Calculated properties

- rearranged form of amorphous InGaZnO4 with OH, recoil ejection of In from the surface, kick along the outward normal to the In atom, which has 6 In-O bonds to the surface and lies 2.19 Å below the highest atom, 1.16 nm² cell at 0 K: r2SCAN molecular dynamics (remark: not checked against measurements; a learned potential made the glass) estimated residual outward kinetic energy of In(OH)3 after escape, for a recoil energy of 10.87 eV 0.73 eV, estimated residual outward kinetic energy of In(OH)3 after escape, for a recoil energy of 12.14 eV 1.71 eV, estimated residual outward kinetic energy of In(OH)2 after escape, for a recoil energy of 17.65 eV 5.84 eV